Calculated properties

(100)-oriented ordered Ba0.5Sr0.5Au2 surface (space group Immm), 4.7 Å slab
functional: HSE06
computed band gap: 0.00 eV

(11-20)-oriented ordered Zr0.5Ti0.5NiGe surface (space group R3m), 6.0 Å slab
functional: HSE06
computed band gap: 0.00 eV

(010)-oriented YNbO4 surface (space group P2/c), 10.8 Å slab
functional: HSEsol
computed band gap: 4.79 eV
observed: bulk YNbO4 (C2/c): band gap = 4.1 eV

(110)-oriented ScTi4Rh5 surface (space group P4/mmm), 8.4 Å slab
functional: r2SCAN
computed band gap: 0.00 eV

MgNi4As2 (space group P42/mnm), (001) surface, 9.1 Å film
functional: HSE06
computed band gap: 0.00 eV

AgSn (space group I4/m)
functional: PBEsol
computed band gap: 0.00 eV

CrGe (space group P6/mmm)
functional: HSE06
computed band gap: 0.00 eV

V2Pd3 (space group P2_1/m)
functional: HSE06
computed band gap: 0.00 eV